First-principles data

Compound; Space group; Theory; Remark; Net moment [μB/atom]
Mg5CdS6 (magnesium cadmium sulfide); R3; r2SCANh; -; 0.00
Ca2Mg3CdN4 (calcium magnesium cadmium nitride); P3m1; r2SCAN+rVV10; -; 0.00
Th2N2Te; P-3m1; r2SCAN; -; 0.00
Na2U3F12 (sodium uranium fluoride); P3; r2SCAN; the magnetic order is undecided; 0.47
GeIrS; P21; r2SCAN; -; 0.00
Ba2Sr2Ta2O9 (barium strontium tantalum oxide); P-3m1; r2SCANh; -; 0.00
MnFeO2(OH)2; Fdd2; r2SCAN; -; 0.12
Cs2Zn3TeS3; C2; HSEsol; -; 0.00